hydrogen interstitial defect in a-In-Si-O, In/Si = 14/1, 152-atom supercell, sample 3, E_F at the CBM, referenced to ½H2 / HSE06 (relaxed in HSE06) (remark: a learned potential made the glass; not checked against measurements; the trap may ionise in a larger cell; includes a lasting rearrangement of the glass) / lowest formation energy over all sites for a hydroxyl next to two trapped electrons at charge -1: 0.16 eV
hydrogen interstitial in a-Ga2O3, 180-atom supercell, sample 3, E_F at the CBM, referenced to ½H2 / HISS (remark: a learned potential made the glass; not checked against measurements) / formation energy E^f[X^q] of the lowest-energy site, q = +1: -0.02 eV
interstitial H in amorphous In-W-Zn oxide (In:W:Zn = 3:1:2), 155-atom sample no. 5, Fermi level at the conduction band minimum, against ½H2 / DD-PBE0 (remark: a learned potential made the glass; not checked against measurements; includes a lasting rearrangement of the glass) / lowest formation energy over all sites for a hydroxyl next to two trapped electrons at charge -1: -1.82 eV
hydrogen interstitial in low-density a-InGaZnO4 with a density of 5.24 g cm⁻³, 168-atom supercell, sample 1, E_F at the CBM, referenced to ½H2 / HISS (remark: a learned potential made the glass; not checked against measurements) / formation energy E^f[X^q] of the lowest-energy site, q = +1: -0.41 eV
hydrogen interstitial defect in a-Sn-Zn-O, Sn/Zn = 1/2, 154-atom supercell, sample 3, E_F at the CBM, referenced to ½H2 / HSE06 (relaxed in HSE06) (remark: a learned potential made the glass; not checked against measurements; includes a lasting rearrangement of the glass) / lowest formation energy over all sites for a hydroxyl next to two trapped electrons at charge -1: -0.49 eV
interstitial H in amorphous SnO2, 156-atom sample no. 2, Fermi level at the conduction band minimum, against ½H2 / HSE06 (relaxed in HSE06) (remark: a learned potential made the glass; not checked against measurements) / formation energy E^f[X^q] of the lowest-energy site, q = +1: -1.92 eV / ΔE_f(q = -1) at the lowest-energy site, with q = -1 limited to the hydride: 0.63 eV
H_i in a-In-Ga-Zn-O (In:Ga:Zn = 3:2:1), 174-atom supercell, sample 3, E_F at the CBM, referenced to ½H2 / DFT-HSE06 (remark: a learned potential made the glass; not checked against measurements; includes a lasting rearrangement of the glass) / lowest formation energy over all sites for a hydroxyl next to two trapped electrons at charge -1: 0.53 eV
H_i in a-In-Si-Zn-O (In:Si:Zn = 3:1:2), 145-atom supercell, sample 2, E_F at the CBM, referenced to ½H2 / HSE06 (relaxed in HSE06) (remark: a learned potential made the glass; not checked against measurements) / formation energy E^f[X^q] of the lowest-energy site, q = +1: -0.99 eV / ΔE_f(q = -1) at the lowest-energy site, with q = -1 limited to the hydride: 0.37 eV
H_i in a-In-Sn-Zn-O (In:Sn:Zn = 3:1:2), 145-atom supercell, sample 5, E_F at the CBM, referenced to ½H2 / DFT-r2SCAN (remark: a learned potential made the glass; not checked against measurements) / formation energy E^f[X^q] of the lowest-energy site, q = +1: -1.64 eV / ΔE_f(q = -1) at the lowest-energy site, with q = -1 limited to the hydride: 1.26 eV
hydrogen interstitial defect in a-In-Si-O, In/Si = 5/1, 155-atom supercell, sample 1, E_F at the CBM, referenced to ½H2 / DD-PBE0 (remark: a learned potential made the glass; not checked against measurements; includes a lasting rearrangement of the glass) / lowest formation energy over all sites for a hydroxyl next to two trapped electrons at charge -1: -0.26 eV
interstitial H in amorphous In-Ga-Zn oxide (In:Ga:Zn = 2:2:1), 168-atom sample no. 6, Fermi level at the conduction band minimum, against ½H2 / HSE06 (relaxed in HSE06) (remark: a learned potential made the glass; not checked against measurements; includes a lasting rearrangement of the glass) / lowest formation energy over all sites for a hydroxyl next to two trapped electrons at charge -1: -0.22 eV
hydrogen interstitial defect in a-In-Mg-O, In/Mg = 5/1, 145-atom supercell, sample 2, E_F at the CBM, referenced to ½H2 / HISS (remark: a learned potential made the glass; not checked against measurements) / formation energy E^f[X^q] of the lowest-energy site, q = +1: -1.19 eV / ΔE_f(q = -1) at the lowest-energy site, with q = -1 limited to the hydride: 0.57 eV